Calculated properties

At the PBEsol+SOC level, trigonal GaAl2 (No. 164) (-1.5% uniaxial strain along [0001]) shows a DOS near EF (about ±0.2 eV) of 0.397 states/eV per atom and a mean Fermi velocity ⟨vF⟩ of 14.16 10⁵ m/s.